[HSE] monoclinic Co3FeNi6Pd4 [Pm] (remark: doubtful: the cell isn't fully relaxed): enthalpy of formation = -0.17 eV per atom
[GGA-PBEsol] tetragonal BNi4Si [P4/mmm]: enthalpy of formation = -0.33 eV per atom
[WC] tetragonal Fe2O9Sr3Ti [P4/mmm] (remark: doubtful: it includes the strain energy of another functional's geometry): enthalpy of formation = -2.45 eV per atom
[HSE] trigonal C2HfTi2 [P3m1] (remark: doubtful: it includes the strain energy of another functional's geometry): enthalpy of formation = -0.82 eV per atom
[r²SCAN] Pb2AsP [Amm2]: enthalpy of formation = 0.06 eV per atom
[r²SCAN] monoclinic calcium orthovanadate [C2/m]: enthalpy of formation = -3.11 eV per atom [expt.: Ca3V2O8 (R3c): formation enthalpy = -3777.9 kJ/mol (298 K)]
[rSCAN] rhombohedral AuPdSn6 [R-3] (remark: doubtful: it includes the strain energy of another functional's geometry): enthalpy of formation = -0.06 eV per atom
[TPSS] cubic In4ScY3 [Im-3m] (remark: doubtful: it includes the strain energy of another functional's geometry): enthalpy of formation = -0.50 eV per atom
[WC] rhombohedral Ag3BiKRb2Sb [R3m] (remark: doubtful: it includes the strain energy of another functional's geometry): enthalpy of formation = -0.26 eV per atom
[r²SCAN] triclinic Br2Cl2H2LiRb [P1]: enthalpy of formation = -1.27 eV per atom
[PET-OMAD-S (machine-learned potential)] orthorhombic SSeV3 [Cmcm] (remark: doubtful: it includes the strain energy of another functional's geometry): enthalpy of formation = -0.73 eV per atom
[GGA-PBEsol] tetragonal Cu9Pd2Pt [I4/mmm], I4/mmm configuration, 67% heteroatomic pairs: enthalpy of formation = -0.11 eV per atom